gaseous Sb(SH)3⁺, doublet, cation of: tris(sulfanyl)antimony | ωB97X-D3(BJ) | E_ZPE 0.799 eV | lowest harmonic frequency 88 1/cm | highest harmonic frequency ω_max 2735 1/cm
reaction Rh(MeCp)(chd)(g) + 6 (CH3)2NNH2(g) → Rh(s) + C6H6(g) + 6 CH3NCH2(g) + 6 HCN(g) + 21/2 H2(g), chd: 1,3-cyclohexadiene | ωB97M(2) with measured sublimation enthalpies (remark: the same calculation in ωB97M-V missed its lab check) | ΔH_r at 298 K 7.75 eV
gas-phase H2 activation by Co(CH2CHCH2)(CO)2 through oxidative addition to yield CoH2(CH2CHCH2)(CO)2 | ωB97M-V//ωB97X-D3(BJ) (remark: this method missed its lab check on transition metals' reaction enthalpies; a species has a lower, rearranged form) | reaction enthalpy ΔH_r (298 K) 24.1 kJ/mol | Gibbs free energy change for the reaction at 100 °C and 1 bar 68.5 kJ/mol | Gibbs free energy change for the reaction at 200 °C and 1 bar 80.6 kJ/mol | Gibbs free energy change for the reaction at 300 °C and 1 bar 92.9 kJ/mol | Gibbs free energy change for the reaction at 400 °C and 1 bar 105.2 kJ/mol
TiC (titanium carbide) in Fm-3m, silicon interstitial migration | DFT-r2SCAN (remark: not checked against measurements) | migration energy for three-dimensional diffusion 2.79 eV | formation energy of the highest transition state for Si migration, referenced to bulk Si 8.00 eV